First-principles data

Formula	Space group	Case	Method	Formation energy of a close antisite pair [eV]
ZrPdGe	Pnma, orthorhombic	Ge and Pd on each other's sites, charge: 0	r²SCAN	2.95
SrCaO2	R-3m	Ca and Sr on each other's sites, charge: 0	r²SCAN	0.10
RuPS	P21/c	P and S on each other's sites, charge: 0	r²SCAN	-0.07
CaAlTaO5	C2/c	Al and Ta on each other's sites, charge: 0	r²SCAN	1.64